First-principles data

At the r²SCAN with HSE06 band edges level, a F-on-O substitution in Ti₄Ag₂O₉ [C2/m, #12] (atomic position 4i: 0.48, 0, 0.14) (remark: further charges may be stable) shows a ZPL position for hole capture by a center of charge 0 of 2.60 eV, a relaxation energy for hole capture in charge state 0 of 0.68 eV, a ⟨ħω⟩ (h⁺ capture, initial q = 0) of 84 meV, a S (Huang–Rhys, lower bound) for h⁺ capture at q = 0 of 8.1, a classical activation energy for non-radiative capture of a hole by the defect with charge 0 of 1.34 eV and an emission maximum assuming radiative hole capture by a center of charge 0 of 1.92 eV.
According to r²SCAN with HSE06 band edges, a F vacancy in AlF₃ [Pm3̄m, #221] (remark: The perfect crystal gains by a distortion that a defect or a carrier set off in another calculation, so it is probably unstable at 0 K, and these numbers are for the undistorted form) has a ZPL position for hole capture by a center of charge 0 of 6.98 eV, a relaxation energy for hole capture in charge state 0 of 2.65 eV, a ⟨ħω⟩ (h⁺ capture, initial q = 0) of 63 meV, a S (Huang–Rhys, lower bound) for h⁺ capture at q = 0 of 42.1, a classical activation energy for non-radiative capture of a hole by the defect with charge 0 of 1.76 eV and an emission maximum assuming radiative hole capture by a center of charge 0 of 4.33 eV.
At the r²SCAN with HSE06 band edges level, a Li-on-Ca substitution in Zn₃CaO₄ [Cm, #8] shows a zero-phonon energy for electron capture at a centre of charge 0 of 1.79 eV, a Franck–Condon relaxation energy on electron trapping by the 0 charge state of 0.84 eV, an avg. phonon energy (e⁻ capture at q = 0) of 52 meV, a lower bound to the Huang-Rhys S factor for electron capture at a centre in charge state 0 of 16.1, a classical nonradiative multiphonon (NMP) barrier for electron capture in charge state 0 of 0.27 eV and a photoluminescence peak energy for radiative recombination of a conduction-band electron with the defect in charge state 0 of 0.95 eV.
At the r²SCAN+rVV10 with HSE06 band edges level, a Ge vacancy in HgAg₂GeTe₂S₂ [C2, #5] shows a ZPL position for hole capture by a center of charge +1 of 0.70 eV, a relaxation energy for hole capture in charge state +1 of 0.51 eV, a ⟨ħω⟩ (h⁺ capture, initial q = +1) of 11 meV, a S (Huang–Rhys, lower bound) for h⁺ capture at q = +1 of 44.3 and a classical activation energy for non-radiative capture of a hole by the defect with charge +1 of 0.02 eV.